DFT results

Rb<sub>6</sub>HCl<sub>2</sub>F<sub>3</sub> (C2/m)
functional: r²SCAN+rVV10
electrons per atom (filled shells, Rb 4p): 6.0
band centre from the valence band top (filled shells, Rb 4p): -10.27 eV
electrons per atom (filled shells, H 1s): 1.6
band centre from the valence band top (filled shells, H 1s): -0.16 eV
electrons per atom (filled shells, Cl 3p): 5.8
band centre from the valence band top (filled shells, Cl 3p): -2.44 eV

Y<sub>2</sub>Rh<sub>5</sub>B<sub>4</sub> (Fmmm)
functional: r2SCAN
electrons per atom (filled shells, Y 4d): 1.9
band centre from the Fermi level (filled shells, Y 4d): -3.21 eV
electrons per atom (filled shells, Rh 4d): 8.1
band centre from the Fermi level (filled shells, Rh 4d): -3.85 eV
electrons per atom (filled shells, B 2p): 2.4
band centre from the Fermi level (filled shells, B 2p): -4.43 eV

Ag4Hg3Sn2Se9 (P1)
functional: r²SCAN+rVV10
electrons per atom (filled shells, Sn 5p): 2.0
electrons per atom (filled shells, Se 4p): 4.7
band centre from the valence band top (filled shells, Se 4p): -2.68 eV

Mg<sub>3</sub>HfNi<sub>8</sub> (R3m)
functional: r2SCAN
electrons per atom (filled shells, Hf 5d): 3.4
band centre from the Fermi level (filled shells, Hf 5d): -2.75 eV
electrons per atom (filled shells, Ni 3d): 8.9
band centre from the Fermi level (filled shells, Ni 3d): -1.97 eV

NaAg<sub>2</sub>Np<sub>3</sub>S<sub>8</sub> (R3m)
functional: r²SCAN+rVV10
electrons per atom (filled shells, Ag 4d): 9.7
band centre from the Fermi level (filled shells, Ag 4d): -3.58 eV
electrons per atom (filled shells, Np 6d): 2.3
electrons per atom (filled shells, Np 5f): 3.9
band centre from the Fermi level (filled shells, Np 5f): -1.02 eV
electrons per atom (filled shells, S 3p): 4.6

Li5CrBr2Cl6 (Cmmm)
functional: r²SCAN+U
electrons per atom (filled shells, Cr 3d): 4.5
band centre from the valence band top (filled shells, Cr 3d): -2.10 eV
electrons per atom (filled shells, Br 4p): 5.5
band centre from the valence band top (filled shells, Br 4p): -1.58 eV
electrons per atom (filled shells, Cl 3p): 5.6
band centre from the valence band top (filled shells, Cl 3p): -1.91 eV

Ba<sub>2</sub>Si<sub>3</sub> (Cmcm)
functional: r2SCAN
electrons per atom (filled shells, Ba 5p): 6.0
band centre from the Fermi level (filled shells, Ba 5p): -14.00 eV
electrons per atom (filled shells, Si 3p): 3.4
band centre from the Fermi level (filled shells, Si 3p): -3.32 eV

Ti<sub>3</sub>Ir<sub>2</sub>CuGaAl<sub>2</sub> (Amm2)
functional: r2SCAN
electrons per atom (filled shells, Ga 4s): 1.2
band centre from the Fermi level (filled shells, Ga 4s): -7.38 eV
electrons per atom (filled shells, Ga 4p): 2.6
band centre from the Fermi level (filled shells, Ga 4p): -3.68 eV
electrons per atom (filled shells, Al 3p): 2.5
band centre from the Fermi level (filled shells, Al 3p): -3.69 eV

ErNiGa<sub>2</sub> (Cmcm)
functional: r2SCAN
electrons per atom (filled shells, Er 5d): 2.2
band centre from the Fermi level (filled shells, Er 5d): -2.62 eV
electrons per atom (filled shells, Ni 3d): 8.8
band centre from the Fermi level (filled shells, Ni 3d): -2.00 eV
electrons per atom (filled shells, Ga 4s): 1.1
band centre from the Fermi level (filled shells, Ga 4s): -6.72 eV

Sc<sub>4</sub>BS<sub>3</sub> (Cmmm)
functional: r2SCAN
electrons per atom (filled shells, Sc 3d): 1.8
band centre from the Fermi level (filled shells, Sc 3d): -3.13 eV
electrons per atom (filled shells, B 2p): 2.8
band centre from the Fermi level (filled shells, B 2p): -1.39 eV
electrons per atom (filled shells, S 3p): 4.8
band centre from the Fermi level (filled shells, S 3p): -4.97 eV

Au<sub>4</sub>SnSb<sub>3</sub> (Imm2)
functional: r2SCAN
electrons per atom (filled shells, Sb 5s): 1.9
band centre from the Fermi level (filled shells, Sb 5s): -9.35 eV
electrons per atom (filled shells, Sb 5p): 3.4
band centre from the Fermi level (filled shells, Sb 5p): -3.51 eV

LuNi2O4 (Fd-3m)
functional: r²SCAN+U
electrons per atom (filled shells, Lu 5d): 1.3
band centre from the Fermi level (filled shells, Lu 5d): -3.48 eV
electrons per atom (filled shells, Lu 4f): 14
band centre from the Fermi level (filled shells, Lu 4f): -2.66 eV
electrons per atom (filled shells, Ni 3d): 8.1
band centre from the Fermi level (filled shells, Ni 3d): -3.03 eV

Mg2Ag3Zn3 (Pmmm)
functional: r2SCAN
electrons per atom (filled shells, Ag 4d): 9.9
band centre from the Fermi level (filled shells, Ag 4d): -5.53 eV
electrons per atom (filled shells, Zn 3d): 10
band centre from the Fermi level (filled shells, Zn 3d): -7.78 eV

ErRh2Si2 (I4/mmm)
functional: r2SCAN
electrons per atom (filled shells, Er 5d): 2.1
band centre from the Fermi level (filled shells, Er 5d): -3.08 eV
electrons per atom (filled shells, Rh 4d): 8.4
band centre from the Fermi level (filled shells, Rh 4d): -3.51 eV
electrons per atom (filled shells, Si 3p): 2.8
band centre from the Fermi level (filled shells, Si 3p): -4.13 eV

Th(AsO<sub>4</sub>)Cl (C2/m)
functional: r2SCAN
electrons per atom (filled shells, Th 6d): 1.4
band centre from the valence band top (filled shells, Th 6d): -3.31 eV
electrons per atom (filled shells, Th 5f): 0.6
band centre from the valence band top (filled shells, Th 5f): -2.21 eV
electrons per atom (filled shells, As 4s): 0.5
band centre from the valence band top (filled shells, As 4s): -8.57 eV

Ca2NiZn3Ga4 (P-4m2)
functional: r2SCAN
electrons per atom (filled shells, Ni 3d): 8.9
band centre from the Fermi level (filled shells, Ni 3d): -1.66 eV
electrons per atom (filled shells, Zn 3d): 9.9
band centre from the Fermi level (filled shells, Zn 3d): -7.66 eV
electrons per atom (filled shells, Ga 4s): 1.5
band centre from the Fermi level (filled shells, Ga 4s): -6.46 eV

CdSc<sub>2</sub>S<sub>4</sub> thiospinel
functional: r2SCAN
electrons per atom (filled shells, Cd 4d): 10
band centre from the valence band top (filled shells, Cd 4d): -7.74 eV
electrons per atom (filled shells, Sc 3d): 1.6
electrons per atom (filled shells, S 3p): 4.9
band centre from the valence band top (filled shells, S 3p): -2.05 eV

BaAg<sub>2</sub>ZnGa (Imm2)
functional: r2SCAN
electrons per atom (filled shells, Ba 5p): 6.0
band centre from the Fermi level (filled shells, Ba 5p): -13.66 eV
electrons per atom (filled shells, Ag 4d): 9.9
band centre from the Fermi level (filled shells, Ag 4d): -4.93 eV
electrons per atom (filled shells, Zn 3d): 10
band centre from the Fermi level (filled shells, Zn 3d): -7.33 eV

C<sub>12</sub>H<sub>18</sub>F<sub>4</sub>O<sub>6</sub> (P2<sub>1</sub>2<sub>1</sub>2)
functional: r²SCAN+rVV10
electrons per atom (filled shells, F 2p): 5.3
band centre from the valence band top (filled shells, F 2p): -4.48 eV

LuSF (R-3m)
functional: r2SCAN
electrons per atom (filled shells, F 2p): 5.6
band centre from the valence band top (filled shells, F 2p): -5.26 eV

C<sub>8</sub>H<sub>14</sub>O<sub>10</sub>S<sub>2</sub> (P2<sub>1</sub>)
functional: r²SCAN+rVV10
electrons per atom (filled shells, C 2p): 2.7
band centre from the valence band top (filled shells, C 2p): -5.13 eV
electrons per atom (filled shells, H 1s): 0.6
band centre from the valence band top (filled shells, H 1s): -5.23 eV
electrons per atom (filled shells, O 2p): 4.6
band centre from the valence band top (filled shells, O 2p): -3.51 eV

BiScO<sub>3</sub> (P2<sub>1</sub>/c)
functional: r2SCAN
electrons per atom (filled shells, O 2p): 5.0
band centre from the valence band top (filled shells, O 2p): -2.11 eV

CaCo<sub>4</sub>As<sub>12</sub> (Im-3)
functional: r2SCAN
electrons per atom (filled shells, Co 3d): 7.9
band centre from the Fermi level (filled shells, Co 3d): -2.62 eV
electrons per atom (filled shells, As 4s): 1.7
band centre from the Fermi level (filled shells, As 4s): -11.74 eV
electrons per atom (filled shells, As 4p): 3.4
band centre from the Fermi level (filled shells, As 4p): -4.37 eV

Cs<sub>3</sub>Tl<sub>2</sub>NpSe<sub>6</sub> (C2/m)
functional: r²SCAN+rVV10
electrons per atom (filled shells, Cs 5p): 5.9
band centre from the Fermi level (filled shells, Cs 5p): -9.04 eV
electrons per atom (filled shells, Tl 6s): 1.4
band centre from the Fermi level (filled shells, Tl 6s): -5.59 eV
electrons per atom (filled shells, Tl 6p): 1.4
electrons per atom (filled shells, Np 6d): 2.3

C<sub>6</sub>H<sub>2</sub>Br<sub>2</sub>N<sub>2</sub>O (P2<sub>1</sub>2<sub>1</sub>2<sub>1</sub>)
functional: r²SCAN+rVV10
electrons per atom (filled shells, N 2p): 3.1
band centre from the valence band top (filled shells, N 2p): -4.20 eV
electrons per atom (filled shells, Br 4p): 4.9
band centre from the valence band top (filled shells, Br 4p): -2.28 eV

Ca<sub>5</sub>MgGa<sub>4</sub> (P4/mmm)
functional: r2SCAN
electrons per atom (filled shells, Ga 4s): 1.6
band centre from the Fermi level (filled shells, Ga 4s): -5.84 eV
electrons per atom (filled shells, Ga 4p): 2.8
band centre from the Fermi level (filled shells, Ga 4p): -1.44 eV

La<sub>2</sub>Sc<sub>2</sub>Sb<sub>2</sub>P (I4/mmm)
functional: r²SCAN+rVV10
electrons per atom (filled shells, La 5d): 2.2
band centre from the Fermi level (filled shells, La 5d): -2.18 eV
electrons per atom (filled shells, La 4f): 0.1
band centre from the Fermi level (filled shells, La 4f): -1.91 eV
electrons per atom (filled shells, Sc 3d): 1.9
band centre from the Fermi level (filled shells, Sc 3d): -2.58 eV

K<sub>2</sub>Pb<sub>2</sub>TeSe<sub>2</sub> (C2/m)
functional: r²SCAN+rVV10
electrons per atom (filled shells, K 3p): 6.0
band centre from the valence band top (filled shells, K 3p): -14.13 eV
electrons per atom (filled shells, Pb 6s): 1.9
band centre from the valence band top (filled shells, Pb 6s): -7.68 eV
electrons per atom (filled shells, Pb 6p): 1.7
electrons per atom (filled shells, Te 5s): 1.8

Ce3Ru2In3 (C2/m)
functional: r2SCAN
electrons per atom (filled shells, In 5s): 1.1
band centre from the Fermi level (filled shells, In 5s): -5.68 eV
electrons per atom (filled shells, In 5p): 2.0
band centre from the Fermi level (filled shells, In 5p): -2.08 eV

Na<sub>5</sub>AcBr<sub>8</sub> (I-4)
functional: r²SCAN+rVV10
electrons per atom (filled shells, Ac 6d): 1.7
electrons per atom (filled shells, Ac 5f): 0.4
band centre from the valence band top (filled shells, Ac 5f): -1.14 eV
electrons per atom (filled shells, Br 4p): 5.6
band centre from the valence band top (filled shells, Br 4p): -1.13 eV

Ra<sub>2</sub>Ce<sub>2</sub>O<sub>5</sub> (Pbam)
functional: r²SCAN+U
electrons per atom (filled shells, Ce 5d): 1.4
band centre from the valence band top (filled shells, Ce 5d): -4.37 eV
electrons per atom (filled shells, Ce 4f): 1.1
band centre from the valence band top (filled shells, Ce 4f): -0.78 eV
electrons per atom (filled shells, O 2p): 4.9
band centre from the valence band top (filled shells, O 2p): -3.87 eV

CaLaPtAu (Amm2)
functional: r2SCAN
electrons per atom (filled shells, Au 5d): 9.7
band centre from the Fermi level (filled shells, Au 5d): -5.01 eV